Compound, System, Method, Remark, Result
Be at an Zr site in a-Zr₄₁Si₁₁N₄₈, mean over sites, DFT (r2SCAN), not checked against measurements; a learned potential made the glass; only 1 site gave a value; sites were chosen for an easy hop of the host's atom, "binding energy to a neighboring Zr vacancy (positive = attractive) -0.66 eV; ΔQ relative to Zr self-diffusion (ΔEm − Eb, vacancy mechanism, Eb > 0 for attraction) -0.28 eV"
In at an Zr site in a-Ni₅₀Zr₅₀, mean over sites, DFT (r2SCAN), not checked against measurements; a learned potential made the glass; only 2 sites gave a value; sites were chosen for an easy hop of the host's atom, binding energy to a neighboring Zr vacancy (positive = attractive) -0.03 eV; migration barrier into a neighboring Zr vacancy 0.20 eV
K at an Zr site in a-Zr₄₁Si₁₁N₄₈, mean over sites, PBEsol on r2SCAN geometries, not checked against measurements; a learned potential made the glass; only 2 sites gave a value; sites were chosen for an easy hop of the host's atom, "binding energy to a neighboring Zr vacancy (positive = attractive) -0.13 eV; migration barrier into a neighboring Zr vacancy 0.74 eV; ΔQ relative to Zr self-diffusion (ΔEm − Eb, vacancy mechanism, Eb > 0 for attraction) -1.62 eV"
Ag at an Zr site in a-Zr₄₁Si₁₁N₄₈, mean over sites, DFT (r2SCAN), not checked against measurements; a learned potential made the glass; some hops differ from the host atom's; some hops don't start from their lowest state; sites were chosen for an easy hop of the host's atom, "binding energy to a neighboring Zr vacancy (positive = attractive) -0.65 eV; ΔQ relative to Zr self-diffusion (ΔEm − Eb, vacancy mechanism, Eb > 0 for attraction) -0.82 eV"
Sb at an Zr site in a-Cu₅₀Zr₅₀, mean over sites, PBEsol on r2SCAN geometries, not checked against measurements; a learned potential made the glass; only 1 site gave a value; sites were chosen for an easy hop of the host's atom, binding energy to a neighboring Zr vacancy (positive = attractive) 0.03 eV; migration barrier into a neighboring Zr vacancy 0.49 eV